DFT results

At the RPBE//rev-vdW-DF2 level, the reaction NH3* → NH2* + H* on Rh(111) precovered with 9.9 CO per nm² (1.01 nm² cell) shows an activation barrier from the adsorbed reactant of 2.07 eV, a reverse activation barrier from the separately adsorbed products of 0.97 eV, an energy of the transition state relative to the gas-phase reactant of 1.51 eV and an energy of the transition state less that on the clean surface, both relative to the gas of 0.58 eV.
At the r2SCAN+rVV10//rev-vdW-DF2 level, CH3CH2I* decomposition to CH2CH2I* and H* on the (0001) face of ruthenium carrying 2.5 acetylacetonate groups per square nanometer (1.59 nm² cell, acac: acetylacetonate) (remark: the same calculation in rev-vdW-DF2 missed its lab check on clean surfaces' barriers; the barrier may be too high, as the path starts above the reactants' lowest state) shows an activation barrier from the adsorbed reactant of 2.19 eV and an energy of the transition state relative to the gas-phase reactant of 0.50 eV.